Calculated properties

At the r2SCAN level, Cm₃P₂S (space group Immm) shows a Cm spin moment magnitude (with SOC) of 6.56 μB.

At the r2SCAN level, Ag₃MoI₂Br₆ (space group C2/m) shows a mean local plus induced spin moment per Mo atom of 1.22 μB.